DFT results

a short-circuited Pd(001)/PbZr₀.₅Ti₀.₅O₃(001)/Pd(001) capacitor with a tetragonal P4mm film (16 cation planes thick, ending in (Zr,Ti)O2 below and PbO above, ordered alloy, fcc Pd strained to fit the film, single domain, polarized away from the top interface, planes counted from the interface that the polarization points away from) was studied in r2SCAN+rVV10 (remark: not checked against measurements; an interface reacted), where its Fermi-level density of states of cation layer 13 equals 0.00052 per eV per cation, its Fermi-level density of states of cation layer 14 equals 0.0095 per eV per cation, its Fermi-level density of states of cation layer 15 equals 0.021 per eV per cation and its Fermi-level density of states of cation layer 16 equals 0.089 per eV per cation.
Within r2SCAN+rVV10, a short-circuited Pt(001)/BaTiO₃(001)/Pt(001) capacitor with a tetragonal P4mm film (single-domain abrupt model, 17 cation planes ending in BaO, fcc Pt strained to the film, every outermost cation at the top interface swapped for Sr, P pointing away from the top interface, planes counted from the interface P points away from) (remark: not checked against measurements) is found to have a Fermi-level density of states of cation layer 13 of 1.5e-06 per eV per cation, a Fermi-level density of states of cation layer 14 of 0.00038 per eV per cation, a Fermi-level density of states of cation layer 15 of 0.00013 per eV per cation, a Fermi-level density of states of cation layer 16 of 0.0064 per eV per cation and a Fermi-level density of states of cation layer 17 of 0.018 per eV per cation.